Computed values

| formula | space group | system | observed | method | remark | result |
|---|---|---|---|---|---|---|
| PbAt$_{2}$ | - | two-dimensional structure, 2L, θ = 180°, At atop At | - | PBEsol+SOC | - | ionization potential 5.13 eV |
| Sn$_{2}$AuCuCa | P2/c | 2/2 superlattice | - | r2SCAN | - | density of states within about 0.4 eV of the Fermi level 0.367 states/eV per atom |
| Ni$_{2}$Co$_{2}$VTaSi$_{6}$ | Pm | 2/2 superlattice | - | r2SCAN | - | mean distance from Ta to its 10 nearest neighbours 2.613 Å; mean distance from V to its 10 nearest neighbours 2.558 Å |
| PdIr$_{2}$CoGe$_{4}$ | Pm | - | - | r2SCAN | - | volume 15.1 Å³ per atom |
| B$_{2}$SbP | Pmc2$_{1}$ | - | - | PBEsol | doubtful: the gap is so narrow that the bands may be inverted | mean electron effective mass 0.28 electron masses |
| CoRuHfSc | P4mm | - | - | SevenNet-l3i5 (machine-learned potential) | - | bulk modulus 155 GPa |
| TaSe$_{2}$ | - | two-dimensional structure, bilayer, 0° twist, Se over deeper-lying Se | - | r2SCAN+rVV10 | - | density of states within about 0.2 eV of the Fermi level 0.548 states/eV per atom |
| In$_{2}$Ag$_{3}$Cu$_{3}$ | R-3m | 1/1 superlattice | - | LDA | - | density of states within about 0.4 eV of the Fermi level 0.309 states/eV per atom |
| Zr$_{6}$Si$_{2}$BC | C2/m | 1/1 superlattice | - | r2SCAN | - | density 5.883 g/cm³; mean distance to the nearest neighbour 2.427 Å; lattice constant a 11.13 Å; lattice constant b 3.548 Å; lattice constant c 8.951 Å; β of the conventional cell 90.15 ° |
| MgCoNiIn | F-43m | - | - | WC | - | net magnetic moment 0.02 μB per atom |
| MgCdScN | P2/m | 1 + 1 superlattice | - | OFR2 | - | density of states within about 0.4 eV of the Fermi level 0.678 states/eV per atom |
| Rh$_{2}$Ir$_{2}$ZrY$_{3}$ | P4mm | 2/2 superlattice | - | PET-OMAD-S (machine-learned potential) | - | elastic Debye temperature 241.3 K |
| Cu$_{3}$Pt | Pm-3m | - | - | LDA | - | density of states within about 0.4 eV of the Fermi level 0.480 states/eV per atom |
| WVS₄ | Cmm2 | - | - | r2SCAN+D3(BJ) | - | volume 17.6 Å³ per atom |
| In$_{3}$Ni$_{2}$ | P-3m1 | - | - | WC | - | density of states within about 0.4 eV of the Fermi level 0.349 states/eV per atom |
| L10 AlTi | - | - | AlTi (tetragonal P4/mmm): a = 2.826, c = 4.074 Å (phase in multiphase Dy-doped Ti-Al alloy, XRD Rietveld refinement); AlTi (γ, P4/mmm): density = 3.83 g/cm³ | r2SCAN | - | lattice constant a 2.815 Å; lattice constant c 4.054 Å; density 3.870 g/cm³; mean distance to the nearest neighbour 2.815 Å; mean distance from Ti to its 12 nearest neighbours 2.832 Å |